Simulation summary

With HSE06, we obtain for a sheet of MnPt3O8 in R-3m (2 layers) (remark: not the ground state) a calculated VBM–CBM gap of 2.77 eV.
With PBEsol, we obtain for a Cd_Tl center (site 1 of 2) in Tl2LaRbI6 in R3 (1 of 6 replaced) a total spin moment per cell of 0.995 Bohr magnetons and a highest spin moment of any atom of 0.366 Bohr magnetons.
With PBEsol, we obtain for a Ni7Ge2Si(100) slab in I4/mmm (slab thickness = 3.6 Å) a density of states within about 0.2 eV of the Fermi energy of 0.982 states/eV per atom.
With MS2, we obtain for InAlSc4N6 in Cmmm an electron effective mass m* of 0.30 m₀.
Calculations on a Co2Y3(0001) slab in P-3m1 (slab thickness = 11.6 Å) with r2SCAN yield a density of states within about 0.2 eV of the Fermi energy of 0.767 states/eV per atom.
With r2SCAN+rVV10, we obtain for GaTi2N in P63/mmc a density of states within about 0.4 eV of the Fermi energy of 0.410 states/eV per atom.
Calculations on Al3CoRhIr in P4mm with HSE06 yield a calculated VBM–CBM gap of 0.00 eV.
With LDA, we obtain for a neutral V_Ge center (site 1 of 2) in ordered Sn0.1Ge0.3Si0.6 in I-4m2 (pure-element reservoirs, 30-atom supercell) (remark: doubtful: it includes the strain energy of another functional's geometry) an E_form of 3.52 eV.
Calculations on a neutral V_Cu center (3-fold site) in Cu2MnTeO6 in R3 (pure-element reservoirs, 40-atom supercell) with r2SCAN (remark: doubtful: it includes the strain energy of another functional's geometry) yield an E_form of -1.20 eV.
Calculations on vanadium replacing Ti in ordered Hf0.75Ti0.25As in P3m1 (1 of 4 replaced) with PET-OMat-S (machine-learned potential) yield a substitution energy of 1.32 eV.
Calculations on a neutral Ni_Sn center (site 2 of 2) in Sn2Ag3Ni3 in Pmm2 (simulation box of 32 atoms) with MN15-L yield a density of states within about 0.4 eV of the Fermi energy of 0.657 states/eV per atom.
With HISS, we obtain for the (100) surface of CdHg2SSe2 in Cmc21 (6.4 Å film) a calculated VBM–CBM gap of 2.63 eV.
With r2SCAN+SOC, we obtain for a Pt_Rh center (site 4 of 4) in Rh9Nb2Sc in P4/mmm (5.56% Pt doping) a density of states within about 0.4 eV of the Fermi energy of 0.726 states/eV per atom.
With BLYP, we obtain for a Cs_Ba center in Ruddlesden-Popper ZrBa2O4 in I4/mmm (1 of 10 replaced) (remark: doubtful) a total spin moment per cell of 0.989 Bohr magnetons.
Calculations on a Ni_Zn center in ZnFeLa2C in P4/mmm (1 of 6 replaced) with r2SCAN (remark: doubtful: the cells may be in different spin or electronic states, so their differences needn't come from the stated change) yield a density of states within about 0.4 eV of the Fermi energy of 0.683 states/eV per atom.
Calculations on a RuMoWV(110) slab in F-43m (slab thickness = 4.3 Å) with HSE06 yield a vacuum work function of 4.53 eV.
Calculations on a rutile MoO2(110) slab in P42/mnm (slab thickness = 13.9 Å) with SCAN+rVV10 (remark: doubtful: it includes the strain energy of another functional's geometry) yield a γ_surf of 1.69 J m⁻².
With optB88-vdW, we obtain for a Ni_Cu center in CuRh3Y2 in R-3m (1 of 4 replaced) (remark: doubtful: it includes the strain energy of another functional's geometry) a substitution energy of -0.25 eV.
Calculations on InNbTi2 in P4/mmm with rev-vdW-DF2 yield a density of states within about 0.4 eV of the Fermi energy of 1.085 states/eV per atom.
With r2SCAN+rVV10, we obtain for an Au_Cu center in CuPt6W in P4/mmm (1 of 4 replaced) a substitution energy of 0.66 eV.
Calculations on GaSiO3 in P-31m with LAK yield a V/N of 11.7 Å3/atom.
With r2SCAN, we obtain for a Cu2Mg2Ca(001) slab in C2/m (slab thickness = 10.0 Å) a vacuum work function of 3.32 eV.
With HSEsol, we obtain for Zr3N in R-3c a calculated VBM–CBM gap of 0.00 eV.
Calculations on the (001) surface of Pd3Ni2 in C2/c (8.6 Å film) with r2SCAN yield a vacuum work function of 4.78 eV.
With r2SCAN, we obtain for a ZnBa3N2O(110) slab in P4/mmm (slab thickness = 8.6 Å) an electron affinity χ of 1.63 eV.
With r2SCAN, we obtain for a La4CaTe5(001) slab in I4/mmm (slab thickness = 16.0 Å) a calculated VBM–CBM gap of 0.00 eV.
With r2SCAN+SOC, we obtain for an ordered Hf0.5Ti0.5N(11-20) slab in R-3m (slab thickness = 6.2 Å) a calculated VBM–CBM gap of 0.00 eV.
With r2SCAN, we obtain for a neutral V_Nb center (next to 8 Nb) in Nb5Ta2Ti in I4/mmm (pure-element reservoirs, 32-atom supercell) an E_form of 2.90 eV.
Calculations on a (110)-oriented slab of InZnHf2 (slab thickness of about 8 Å) with r2SCAN yield a density of states within about 0.2 eV of the Fermi energy of 0.897 states/eV per atom.
With PBEsol, we obtain for Cl substituting for O (next to 3 Co and 1 Cu) in Cu2CoCrO4 in C2/m (1 in 16) a substitution energy of 3.27 eV.
With rev-vdW-DF2, we obtain for a RuWV(100) slab in P4/nmm (slab thickness = 4.5 Å) (remark: doubtful: it includes the strain energy of another functional's geometry) a γ_surf of 3.41 J m⁻².
With r2SCAN, we obtain for a neutral Cu interstitial in BeHg6Te7 in R3 (28-atom cell, from the pure elements) (remark: doubtful) an E_form of 1.13 eV.